With r²SCAN+rVV10 on rescaled rev-vdW-DF2 geometries, we obtain for As substituting for one Ta atom at a depth of 1.3 Å in Al-terminated Al₃Ta(110) (As relaxes off the site) (remark: the same calculation in rev-vdW-DF2 missed its lab check on pure metals) a formation energy of substitutional As at the Ta site relative to AsH₃(g) − 3/2 H₂(g) and Ta(s) of 1.39 eV and an impurity segregation energy, E(this site) − E(same site type 4.0 Å deep) of -0.61 eV.
Calculations on hexagonal wurtzite Al₀.₆₇Sc₀.₃₃N with a cation-site Si fraction of 8.33% and an anion-site C fraction of 8.33% (stress-free, one quasi-random Al28Sc16Si4C4N44 cell) with r²SCAN+rVV10 yield a low-frequency dielectric constant for E ⊥ c, clamped cell of 9.94 and a clamped static relative permittivity along the c axis of 14.56.
With r²SCAN+rVV10//rev-vdW-DF2, we obtain for the dissociation of MoO(NH)(OH)* into MoO(OH)* and NH* on Mo/N-terminated β-Mo₂N(001) (remark: this method puts whole depositions too far uphill) a reaction energy for separately adsorbed reactants and products of -0.42 eV.
Calculations on an O atom (bonded to 3 Ga; 2.54 Å from the defect) at an O vacancy (charge +2; the missing O was bonded to 2 Ga and 1 Zn; nearest metals Ga at 1.9 Å, Ga at 2.0 Å, Zn at 2.7 Å, Zn at 2.8 Å and Zn at 3.2 Å) in InGaZnO₄ quenched into the amorphous state at 3 K ps⁻¹ with r2SCAN meta-GGA (remark: not checked against measurements; a learned potential made the glass; without the cell's charged background, about 0.2 eV higher per unit of positive charge; with the core hole its sign may differ) yield an initial-state O 1s binding energy relative to the average for oxygen in the defect-free film of 0.36 eV and an initial-state ΔBE(O 1s) vs. the same atom without the defect of 0.01 eV.